wurtzite ZnO with Ti on 4.17% of the cation sites and compensating vacancies on 4.17% of the cation sites, stress-free, one quasi-random Zn44Ti2O48 cell by HSE06 on r²SCAN+rVV10 geometries (remark: this method missed its lab check) -> calculated band gap (counting any defect levels) 2.53 eV